Simulation summary

a 2H-decorated Si vacancy near the HfSiO4/Si(001) interface (top interface HfSiO4/Si(001), no. 1, 3.1 Å on the Si side) was studied in HSE06 (remark: one site in one model; one charge is only metastable; includes a wider rearrangement of the stack; this method missed its lab check), where its transition level above valence band of Si (+2/0) equals -0.29 eV, its transition level above valence band of Si (+1/0) equals -0.46 eV and its transition level above valence band of Si (0/-1) equals 1.37 eV.
interstitial Si near the interface of SiO2 on Si(001) (model 3) (2.3 Å into the amorphous SiO2 from interface 1, bonded to 2 O + 2 Si at charge +2, bonded to 3 Si at charge -2) was studied in HSE06 (remark: one site in one model; a metastable level; includes a wider rearrangement of the stack; the defect moves or rebonds away from this site; its depth differs with its charge; this method missed its lab check), where its transition level above valence band of Si (+2/+1) equals 0.13 eV, its transition level below conduction band of Si (+2/+1) equals 0.99 eV, its transition level above valence band of amorphous SiO2 (+2/+1) equals 3.58 eV and its transition level below conduction band of amorphous SiO2 (+2/+1) equals 3.89 eV.